Computed values

solid La(C12H24N3)3 (C12H24N3 has SMILES CC(C)N=C([N-]C(C)C)N1CCCCC1), molecular solid, space group: P-1, formula units per primitive cell: 2, packing: hypothetical, from the Ce analog | r²SCAN-D4//rev-vdW-DF2 (remark: the same calculation in rev-vdW-DF2 missed its lab check on differences between like compounds) | static sublimation energy (no vibrations): 162.4 kJ/mol | sublimation enthalpy at 298 K (estimated as the static energy minus 2RT): 157.5 kJ/mol | D4 dispersion part of the static sublimation energy: 123.3 kJ/mol
solid Os(C14H15)(C5Me5) (C14H15 has SMILES Cc1c2c(c(C)[c-]3cccc13)CCC2), molecular solid, space group: P-1, formula units per primitive cell: 2, packing: hypothetical, from the Ru analog | r²SCAN-D4//rev-vdW-DF2 (remark: the same calculation in rev-vdW-DF2 missed its lab check on differences between like compounds) | static sublimation energy (no vibrations): 122.0 kJ/mol | sublimation enthalpy at 298 K: 117.7 kJ/mol | D4 dispersion part of the static sublimation energy: 86.8 kJ/mol
solid Mg(C11H25N2Si)2 (C11H25N2Si has SMILES CC(C)[N-][Si](C)(C)CN1CCCCC1), molecular crystal, space group P21/c, 4 formula units per primitive cell | rev-vdW-DF2 (remark: this method missed its lab check on differences between like compounds; this functional's sublimation energies depend on the pseudopotentials) | static sublimation energy (no vibrations): 146.7 kJ/mol | sublimation enthalpy at 298 K (estimated as the static energy minus 2RT): 141.7 kJ/mol | energy to separate the crystal into unrelaxed molecules: 150.3 kJ/mol | energy change of a free molecule on relaxing from its shape in the crystal: -3.6 kJ/mol
the sublimation CdI2(s) → CdI2(g), layered structure, space group P3m1, 13 formula units per primitive cell | PBE0-D4//rev-vdW-DF2 (remark: the same calculation in rev-vdW-DF2 missed its lab check on differences between like compounds) | static sublimation energy (no vibrations): 161.5 kJ/mol | sublimation enthalpy at 298 K (estimated as the static energy minus 2RT): 156.5 kJ/mol | D4 dispersion part of the static sublimation energy: 88.2 kJ/mol
sublimation Al2(C11H23NO3)2(Me)2(s) → Al2(C11H23NO3)2(Me)2(g) (C11H23NO3 has SMILES COCCN(CC(C)(C)[O-])CC(C)(C)[O-]), 1 formula unit per primitive cell of the P-1 molecular crystal | r²SCAN+rVV10//rev-vdW-DF2 (remark: the same calculation in rev-vdW-DF2 missed its lab check on differences between like compounds) | static sublimation energy (no vibrations): 204.7 kJ/mol | sublimation enthalpy at 298 K: 198.3 kJ/mol
solid Dy(C11H24N3)(C5H5)2 (C11H24N3 has SMILES CC(C)[N-]C(=NC(C)(C)C)NC(C)C), molecular solid, Pbca (No. 61), 8 formula units per unit cell | r²SCAN+rVV10//rev-vdW-DF2 (remark: the same calculation in rev-vdW-DF2 missed its lab check on differences between like compounds) | static sublimation energy (no vibrations): 143.2 kJ/mol | sublimation enthalpy at 298 K (estimated as the static energy minus 2RT): 138.2 kJ/mol
solid Cr(C7H9O2)3 (C7H9O2 has SMILES CC(=O)C1=C([O-])CCC1), molecular solid, space group: P21/c, formula units per primitive cell: 4, packing: hypothetical, from the Al analog | PBE0-D4//rev-vdW-DF2 (remark: the same calculation in rev-vdW-DF2 missed its lab check on differences between like compounds) | static sublimation energy (no vibrations): 168.1 kJ/mol | sublimation enthalpy at 298 K (estimated as the static energy minus 2RT): 163.1 kJ/mol | D4 dispersion part of the static sublimation energy: 180.5 kJ/mol
solid Cr(C5H7O3)3 (C5H7O3 has SMILES COC(=O)C=C(C)[O-]), molecular crystal, space group P-1, 2 formula units per primitive cell, hypothetical packing copied from the Al analogue | rev-vdW-DF2 (remark: this method missed its lab check on differences between like compounds; this functional's sublimation energies depend on the pseudopotentials) | static sublimation energy (no vibrations): 143.5 kJ/mol | sublimation enthalpy at 298 K: 138.4 kJ/mol | energy to separate the crystal into unrelaxed molecules: 151.3 kJ/mol | energy change of a free molecule on relaxing from its shape in the crystal: -7.8 kJ/mol
solid Co(C9H21Si2)2 (C9H21Si2 has SMILES C[Si](C)(C)C=C[CH-][Si](C)(C)C), molecular crystal, SG P21/c, 4 f.u./primitive cell | r²SCAN-D4//rev-vdW-DF2 (remark: the same calculation in rev-vdW-DF2 missed its lab check on differences between like compounds) | static sublimation energy (no vibrations): 110.4 kJ/mol | sublimation enthalpy at 298 K (estimated as the static energy minus 2RT): 105.4 kJ/mol | D4 dispersion part of the static sublimation energy: 83.4 kJ/mol
solid C8H18Cl2N2Sb2 (SMILES CC(C)(C)[N]1[Sb]2([Cl])=[Sb]1([Cl])[N]2C(C)(C)C), molecular crystal, space group P21/c, 12 formula units per primitive cell | rev-vdW-DF2 (remark: this method missed its lab check on differences between like compounds; the crystal's bond lengths may be wrong, to judge by measurements; the molecule's bonding changes as it leaves the crystal; the crystal's structure is less sure, from a coarse mesh; this functional's sublimation energies depend on the pseudopotentials) | static sublimation energy (no vibrations): 118.0 kJ/mol | sublimation enthalpy at 298 K (estimated as the static energy minus 2RT): 113.0 kJ/mol | energy to separate the crystal into unrelaxed molecules: 160.1 kJ/mol | energy change of a free molecule on relaxing from its shape in the crystal: -42.2 kJ/mol
sublimation 1/2 Sr2(iPr-guan)4(s) → SrC18H40N6(g), molecular crystal, SG P-1, 2 f.u./primitive cell | rev-vdW-DF2 (remark: this method missed its lab check on differences between like compounds; this functional's sublimation energies depend on the pseudopotentials) | static sublimation energy (no vibrations): 205.4 kJ/mol | sublimation enthalpy at 298 K (estimated as the static energy minus 2RT): 200.4 kJ/mol
sublimation 1/2 Ga2(C7H16NO)2(tBu)4(s) → GaC15H34NO(g) (C7H16NO has SMILES CC(C)(C)NCCC[O-]), disordered molecular crystal modeled as ordered, space group C2/c, 4 formula units in the primitive cell | r²SCAN-D4//rev-vdW-DF2 (remark: the same calculation in rev-vdW-DF2 missed its lab check on differences between like compounds) | static sublimation energy (no vibrations): 114.6 kJ/mol | sublimation enthalpy at 298 K (estimated as the static energy minus 2RT): 109.7 kJ/mol
solid La(C5H4SiMe3)3 (C5H4SiMe3 has SMILES C[Si](C)(C)c1cc[cH-]c1), molecular solid, Pbca (No. 61), 8 formula units per unit cell | r²SCAN-D4//rev-vdW-DF2 (remark: the same calculation in rev-vdW-DF2 missed its lab check on differences between like compounds) | static sublimation energy (no vibrations): 127.7 kJ/mol | sublimation enthalpy at 298 K (estimated as the static energy minus 2RT): 122.7 kJ/mol | D4 dispersion part of the static sublimation energy: 95.4 kJ/mol
sublimation Hf2(C7H17N2O)2(OiPr)6(s) → Hf2(C7H17N2O)2(OiPr)6(g) (C7H17N2O has SMILES CN(C)CC([O-])CN(C)C), hypothetical molecular crystal isostructural with the Zr analogue, space group C2/c, 4 f.u. per primitive cell, ordered approximation to a disordered crystal | rev-vdW-DF2 (remark: this method missed its lab check on differences between like compounds; this functional's sublimation energies depend on the pseudopotentials) | static sublimation energy (no vibrations): 188.8 kJ/mol | sublimation enthalpy at 298 K (estimated as the static energy minus 2RT): 183.8 kJ/mol | energy to separate the crystal into unrelaxed molecules: 195.7 kJ/mol | energy change of a free molecule on relaxing from its shape in the crystal: -7.0 kJ/mol
solid Sn(C12H28NP2SeTe)2 (C12H28NP2SeTe has SMILES CC(C)P(=[Se])(N=P([Te-])(C(C)C)C(C)C)C(C)C), molecular crystal, space group P21/c, 4 formula units per primitive cell | PBE0-D4//rev-vdW-DF2 (remark: the same calculation in rev-vdW-DF2 missed its lab check on differences between like compounds) | static sublimation energy (no vibrations): 191.2 kJ/mol | sublimation enthalpy at 298 K (estimated as the static energy minus 2RT): 186.2 kJ/mol | D4 dispersion part of the static sublimation energy: 215.2 kJ/mol
sublimation Ag3(C5ClF6N2)3(s) → Ag3(C5ClF6N2)3(g) (C5ClF6N2 has SMILES FC(F)(F)c1n[n-]c(C(F)(F)F)c1Cl), molecular crystal, space group Pbca, 8 formula units per primitive cell, an ordered model of a disordered crystal | r²SCAN+rVV10//rev-vdW-DF2 (remark: the same calculation in rev-vdW-DF2 missed its lab check on differences between like compounds) | static sublimation energy (no vibrations): 236.1 kJ/mol | sublimation enthalpy at 298 K (estimated as the static energy minus 2RT): 231.1 kJ/mol